4H-carborundum, interstitial H adjacent to interstitial O (Hᵢ–Oᵢ), 4H polytype, charge +1, Cs symmetry, local vibrational mode: the 3rd highest of 7, mainly a stretch of C-O by r²SCAN -> isotope shift of the harmonic wavenumber (¹⁸O in place of ¹⁶O at the defect's O) -25.3 cm-1, isotope shift of the harmonic wavenumber (¹³C in place of ¹²C at a C 1.09 Å from the defect's H) -25.3 cm-1
elemental silicon, N on a lattice site adjacent to N on a lattice site (N(Si)–N(Si)), charge 0, D3d symmetry, local vibrational mode: the highest of 2, shared by the defect's N and N, 2-fold degenerate by r²SCAN -> isotope shift of the harmonic wavenumber (¹⁵N in place of ¹⁴N at both of the defect's N) -18.0 cm-1
beta-Si3N4 (space group P63/m), B on Si's site next to C on N's site, charge +1, C1 symmetry, local vibrational mode: the highest of 3 by r²SCAN (remark: may lie within the host's longitudinal optical band) -> isotope shift of the harmonic wavenumber (¹⁰B in place of ¹¹B at the defect's B) 28.1 cm-1, isotope shift of the harmonic wavenumber (¹⁵N in place of ¹⁴N at an N 1.48 Å from the defect's B) -7.3 cm-1
monoclinic hafnium(IV) oxide, Hf-site Si adjacent to interstitial H (Si(Hf)–Hᵢ), charge +1, C1 symmetry, local vibrational mode: the 2nd highest of 6, a bend or wag of H across its bond to O by r²SCAN -> isotope shift of the harmonic wavenumber (¹⁸O in place of ¹⁶O at an O 0.99 Å from the defect's H) -1.8 cm-1
α-quartz silicon(IV) oxide (space group P3₂21), O-site N adjacent to Si-site P (N(O)–P(Si)), charge 0, C1 symmetry, local vibrational mode: the highest of 3, shared by the defect's P and N by r²SCAN (remark: its lab check passed, but had no case like this) -> isotope shift of the harmonic wavenumber (¹⁵N in place of ¹⁴N at the defect's N) -35.6 cm-1, isotope shift of the harmonic wavenumber (³⁰Si in place of ²⁸Si at a Si 1.65 Å from the defect's N) -1.3 cm-1
gallium mononitride, Ga-site Si adjacent to interstitial N (Si(Ga)–Nᵢ), charge 0, Cs symmetry, local vibrational mode: the 5th highest of 11 by r²SCAN (remark: may lie within the host's longitudinal optical band) -> isotope shift of the harmonic wavenumber (¹⁵N in place of ¹⁴N at the defect's N) -0.8 cm-1, isotope shift of the harmonic wavenumber (³⁰Si in place of ²⁸Si at the defect's Si) -2.8 cm-1, isotope shift of the harmonic wavenumber (¹⁵N in place of ¹⁴N at an N 1.79 Å from the defect's Si) -5.5 cm-1
HfZrO4 (space group Pc), interstitial H next to interstitial O, polar orthorhombic phase, Hf and Zr in alternate (001) planes, charge -1, at a 3-fold site of O, C1 symmetry, local vibrational mode: the highest of 3 found about its light atoms, mainly a stretch of O-H by r²SCAN (remark: further local modes may be missing; rough, as the stretch pulls hard on its neighbours) -> isotope shift of the harmonic wavenumber (D in place of the defect's H) -891.0 cm-1, harmonic H/D wavenumber ratio (D in place of the defect's H) 1.374, isotope shift of the harmonic wavenumber (¹⁸O in place of ¹⁶O at the defect's O) -10.3 cm-1
sapphire (aluminum(III) oxide), Al-site Be (Be(Al)), charge +1, C1 but nearly C3 symmetry, local vibrational mode: the 2nd highest of 2 by r²SCAN (remark: its lab check passed, but had no case like this; may lie within the host's longitudinal optical band) -> isotope shift of the harmonic wavenumber (¹⁸O in place of ¹⁶O at an O 1.60 Å from the defect's Be) -5.8 cm-1
indium gallium zinc oxide (space group P2/m), Ga-site Si adjacent to interstitial O (Si(Ga)–Oᵢ), Ga and Zn ordered in rows, charge -1, C1 symmetry, local vibrational mode: the 3rd highest of 4 by r²SCAN (remark: its lab check passed, but had no case like this) -> isotope shift of the harmonic wavenumber (³⁰Si in place of ²⁸Si at the defect's Si) -4.5 cm-1, isotope shift of the harmonic wavenumber (¹⁸O in place of ¹⁶O at the defect's O) -4.4 cm-1, isotope shift of the harmonic wavenumber (¹⁸O in place of ¹⁶O at an O 1.70 Å from the defect's Si) -18.5 cm-1